r2SCAN+U gives ZnNiTiO(PO₄)₂ (space group No. 62) an electron mass (along b) of 3.2 m_e and an electron mass (along c) of 24 m_e.
r2SCAN+rVV10 predicts that AgCuRe₂O₈ (space group No. 12) has an electron mass (along b) of 1.4 m_e, an electron mass (at 17° from [10−1]) of 1.9 m_e and an electron mass (at 3° from [101]) of 8.4 m_e.
r2SCAN+rVV10 gives NaTlPb2Cl8 (space group P2/m) an electron mass (at 15° from [101]) of 1.2 m_e, an electron mass (at 18° from [10−1]) of 1.6 m_e and an electron mass (along b) of 4.8 m_e.
DFT-r2SCAN gives BaMgAsH (space group P3m1) an electron mass (in the ab plane) of 0.36 m_e and an electron mass (along c) of 0.65 m_e.
r2SCAN+U predicts that Na₃Ni₅O₁₀ (space group No. 2) has an electron mass (at 22° from [1−1−1]) of 1.4 m_e, an electron mass (at 24° from [111]) of 3.4 m_e and an electron mass (at 16° from [01−1]) of 5.8 m_e.
r2SCAN+rVV10 gives Rb₃Np₂PuSe₆ (space group No. 12) an electron mass (at 7° from a) of 5.8 m_e, an electron mass (along b) of 17 m_e and an electron mass (at 7° from the normal to the ab plane) of 38 m_e.
DFT-r2SCAN gives Li2PdTeO6 (space group R3) an electron mass (in the ab plane) of 3.5 m_e and an electron mass (along c) of 11 m_e.
r2SCAN+U gives SrZnFe(PO₄)₂ (space group No. 2) an electron mass (at 18° from a) of 0.74 m_e, an electron mass (at 10° from [01−1]) of 0.90 m_e and an electron mass (at 15° from [111]) of 1.0 m_e.
DFT-r2SCAN predicts that Na₄Y₃CrS₈ (space group No. 166) has an electron mass (in the ab plane) of 0.99 m_e and an electron mass (along c) of 1.7 m_e.
DFT-r2SCAN predicts that Y2Cu2O5 (space group Pna21) has an electron mass (along b) of 5.3 m_e and an electron mass (along a) of 9.0 m_e.
r2SCAN+U predicts that TlUGeO₅ (space group No. 15) has an electron mass (along b) of 2.1 m_e, an electron mass (at 6° from a) of 3.4 m_e and an electron mass (at 6° from the normal to the ab plane) of 9.0 m_e.
r2SCAN+U predicts that PbVWO₆ (space group No. 5) has an electron mass (at 20° from the normal to the bc plane) of 4.2 m_e, an electron mass (along b) of 4.5 m_e and an electron mass (at 20° from c) of 7.0 m_e.
DFT-r2SCAN predicts that Ba₅Sb₂O₉(O₂) (space group No. 15) has an electron mass (at 5° from c) of 0.56 m_e, an electron mass (along b) of 0.93 m_e and an electron mass (at 5° from the normal to the bc plane) of 2.1 m_e.
r2SCAN+rVV10 predicts that PdS₂ (space group No. 14) has an electron mass (at 14° from c) of 0.39 m_e, an electron mass (along b) of 0.52 m_e and an electron mass (at 14° from the normal to the bc plane) of 2.8 m_e.
r2SCAN+rVV10 predicts that Cs₂Bi₂US₆ (space group No. 12) has an electron mass (along a) of 12 m_e and an electron mass (along b) of 19 m_e.
DFT-r2SCAN gives YAgW2O8 (space group P-1) an electron mass (at 12° from [1−1−1]) of 1.2 m_e, an electron mass (at 21° from [11−1]) of 1.6 m_e and an electron mass (at 16° from [1−11]) of 8.6 m_e.